- Si(111), with one H on each top Si atom, then modified (added HF: 0.9 per nm²), recoil ejection of SiF from the surface, kick along the outward normal to the group SiF as a whole, which has 3 Si-Si bonds to the surface and whose Si lies 1.63 Å below the highest atom, 1.15 nm² cell at 0 K, one trajectory after a recoil of 9.024 eV: r2SCAN molecular dynamics sphere-integrated magnetic moment on the SiF fragment after 121.26 fs 0.31 μ_B
- β-Si3N4(0001) with 6.0 F and 6.0 NH per nm², recoil ejection of SiF from the surface, kick along the outward normal to the group SiF as a whole, which has 3 Si-N bonds to the surface and whose Si lies 1.28 Å below the highest atom, 1.50 nm² cell at 0 K, one trajectory after a recoil of 21.86 eV: r2SCAN molecular dynamics sphere-integrated magnetic moment on the SiF fragment after 76.17 fs 0.17 μ_B, sphere-integrated magnetic moment on the SiF fragment after 119.61 fs 0.02 μ_B